Calculated properties

- silanol-terminated alpha-cristobalite SiO2 (101) surface, 4.9 OH nm⁻², all single silanols, etch step (*O)3SiF + HF(g) + H2O(g) → (*O)2SiF2 + *OH + H2O(g) (HF breaking the Si-O back bond, with H2O as the proton's relay; biaxially strained by +4%), 1.76 nm² slab cell: transition-state theory on r2SCAN+rVV10 (remark: this method missed its lab check on barriers) log10 of the unimolecular rate constant in s⁻¹ at 25 °C, adsorbed state to transition state -4.5, log10 of the unimolecular rate constant in s⁻¹ at 250 °C, adsorbed state to transition state 2.4, log10 of the unimolecular rate constant in s⁻¹ at 600 °C, adsorbed state to transition state 6.0
- β-Si3N4, vanadium on the silicon site, charge state +1, free-carrier scattering neglected, defect concentration 1 × 10²⁰ cm⁻³, directionally averaged: r2SCAN + T-matrix and Boltzmann transport (remark: this method missed its lab check on dopants that give free carriers; the defect's scattering is probably a little low; this method makes the pure crystal's conductivity far too high) lattice thermal conductivity κL at 200 K 184 W m-1 K-1, lattice thermal conductivity κL at 400 K 91.5 W m-1 K-1, lattice thermal conductivity κL at 600 K 61.7 W m-1 K-1